- monoclinic LaCrSbO$_{6}$ (Cc, no. 9), temperature: 300: Boltzmann equation in the hybrid HSE06 (remark: without scattering by spins) mean lattice thermal conductivity at 300 K by the Boltzmann equation in HSE06 4.25 W/(m K), lattice thermal conductivity in its worst direction at 300 K by the Boltzmann equation in HSE06 3.76 W/(m K), ratio of the best direction's lattice thermal conductivity to the worst's at 300 K by the Boltzmann equation in HSE06 1.23
- tetragonal Ag$_{2}$SiP$_{2}$ (I$\bar{4}$2d, no. 122), temperature: 300: Boltzmann equation in the hybrid HSE06 mean lattice thermal conductivity at 300 K by the Boltzmann equation in HSE06 1.17 W/(m K), lattice thermal conductivity in its worst direction at 300 K by the Boltzmann equation in HSE06 1.07 W/(m K), ratio of the best direction's lattice thermal conductivity to the worst's at 300 K by the Boltzmann equation in HSE06 1.13, mean width of the phonons, as a share of their frequency, at 300 K by the Boltzmann equation in HSE06 5.76 %, share of the lattice thermal conductivity that is tunnelling between modes at 300 K by the Boltzmann equation in HSE06 11.76 %
- trigonal Li$_{2}$CeAs$_{2}$ (lithium cerium arsenide) (P$\bar{3}$m1, no. 164), temperature: 300: Boltzmann equation in the hybrid HSE06 mean lattice thermal conductivity at 300 K by the Boltzmann equation in HSE06 12.04 W/(m K), lattice thermal conductivity in its worst direction at 300 K by the Boltzmann equation in HSE06 7.20 W/(m K), ratio of the best direction's lattice thermal conductivity to the worst's at 300 K by the Boltzmann equation in HSE06 2.01, mean width of the phonons, as a share of their frequency, at 300 K by the Boltzmann equation in HSE06 0.89 %, share of the lattice thermal conductivity that is tunnelling between modes at 300 K by the Boltzmann equation in HSE06 0.49 %
- rhombohedral ScAlCO (R$\bar{3}$m, no. 166), temperature: 300, grain: 1: Boltzmann equation in the hybrid HSE06 mean lattice thermal conductivity at 300 K by the Boltzmann equation in HSE06 19.66 W/(m K), lattice thermal conductivity in its worst direction at 300 K by the Boltzmann equation in HSE06 17.55 W/(m K), ratio of the best direction's lattice thermal conductivity to the worst's at 300 K by the Boltzmann equation in HSE06 1.18, mean width of the phonons, as a share of their frequency, at 300 K by the Boltzmann equation in HSE06 1.23 %, share of the lattice thermal conductivity that is tunnelling between modes at 300 K by the Boltzmann equation in HSE06 1.43 %, mean lattice thermal conductivity in grains of 1 nm at 300 K by the Boltzmann equation in HSE06 1.66 W/(m K)
- orthorhombic Y$_{3}$GaS$_{6}$ (yttrium gallium sulfide) (Cmc2$_{1}$, no. 36), temperature: 300: Boltzmann equation in the hybrid HSE06 mean lattice thermal conductivity at 300 K by the Boltzmann equation in HSE06 3.27 W/(m K), lattice thermal conductivity in its worst direction at 300 K by the Boltzmann equation in HSE06 2.50 W/(m K), ratio of the best direction's lattice thermal conductivity to the worst's at 300 K by the Boltzmann equation in HSE06 1.54, mean width of the phonons, as a share of their frequency, at 300 K by the Boltzmann equation in HSE06 1.61 %, share of the lattice thermal conductivity that is tunnelling between modes at 300 K by the Boltzmann equation in HSE06 7.86 %
- monoclinic Cu$_{2}$B$_{2}$SeS$_{3}$ (C2, no. 5), temperature: 300: Boltzmann equation in the hybrid HSE06 mean lattice thermal conductivity at 300 K by the Boltzmann equation in HSE06 8.13 W/(m K), lattice thermal conductivity in its worst direction at 300 K by the Boltzmann equation in HSE06 7.03 W/(m K), ratio of the best direction's lattice thermal conductivity to the worst's at 300 K by the Boltzmann equation in HSE06 1.26, mean width of the phonons, as a share of their frequency, at 300 K by the Boltzmann equation in HSE06 1.85 %, share of the lattice thermal conductivity that is tunnelling between modes at 300 K by the Boltzmann equation in HSE06 2.07 %
- cubic lutetium stannate (Fd$\bar{3}$m, no. 227), temperature: 300: Boltzmann equation in the hybrid HSE06 mean lattice thermal conductivity at 300 K by the Boltzmann equation in HSE06 2.32 W/(m K), lattice thermal conductivity in its worst direction at 300 K by the Boltzmann equation in HSE06 2.32 W/(m K), ratio of the best direction's lattice thermal conductivity to the worst's at 300 K by the Boltzmann equation in HSE06 1.00, mean width of the phonons, as a share of their frequency, at 300 K by the Boltzmann equation in HSE06 5.77 %, share of the lattice thermal conductivity that is tunnelling between modes at 300 K by the Boltzmann equation in HSE06 26.14 %
- orthorhombic FeAs$_{4}$ (iron arsenide) (C222$_{1}$, no. 20), temperature: 300: Boltzmann equation in the hybrid HSE06 mean lattice thermal conductivity at 300 K by the Boltzmann equation in HSE06 14.77 W/(m K), lattice thermal conductivity in its worst direction at 300 K by the Boltzmann equation in HSE06 13.19 W/(m K), ratio of the best direction's lattice thermal conductivity to the worst's at 300 K by the Boltzmann equation in HSE06 1.29, mean width of the phonons, as a share of their frequency, at 300 K by the Boltzmann equation in HSE06 0.35 %, share of the lattice thermal conductivity that is tunnelling between modes at 300 K by the Boltzmann equation in HSE06 0.46 %